[scalar-relativistic ωB97M-V] an isolated pair of neutral Ar and Se atoms, lowest electronic state found, relative to the separate atoms (remark: not checked against measurements): interatomic potential at 0.2 Å = 11289.9 eV, interatomic potential at 0.25 Å = 6908.3 eV, interatomic potential at 0.3 Å = 4482.6 eV, interatomic potential at 0.35 Å = 3074.4 eV, interatomic potential at 0.4 Å = 2211.1 eV, interatomic potential at 0.45 Å = 1627.6 eV
[DFT-PBEsol] Zr at the Σ11 (113)[11̄0] symmetric tilt grain boundary of fcc Cu, 1 solute atom per 0.85 nm² (remark: only its sign in r2SCAN was checked against measurements): Rice-Wang change in work of separation per solute atom, solute left in its as-cleaved position (negative if embrittling) = 0.29 eV
[DFT (r2SCAN)] InGaZnO₄ (amorphous, quench rate = 270 K/ps), In atom (bonded to 5 O; to 6 O without the defect; 2.54 Å from the defect) at an O vacancy (charge 0; the missing O was bonded to 2 In and 1 Ga; nearest metals Ga at 1.7 Å, In at 2.0 Å, In at 2.5 Å, Zn at 2.9 Å and In at 3.0 Å) (remark: not checked against measurements; a learned potential made the glass; with the core hole its sign may differ): initial-state In 1s core-level shift (CLS) from the mean In binding energy in the defect-free film = 0.47 eV, initial-state contribution to the In 1s binding energy shift, referenced to the same atom with no defect present = 0.31 eV
[DFT-PBEsol] Σ17 (334)[11̄0] symmetric tilt grain boundary in CsCl-type NiAl (remark: not checked against measurements; the cut leaves faces that lie above the crystal's plain ones): work of separation, W_sep = 3.71 J/m²